First-principles data

[r2SCAN with HSE06 band edges] polar orthorhombic zirconia, Si at an interstitial site, dopant-favourable growth limit, μ_Si − μ_Si(elemental) = -0.07 eV (remark: a lower state may be missing; not checked against measurements): formation energy at the VBM for charge state -3 = 20.59 eV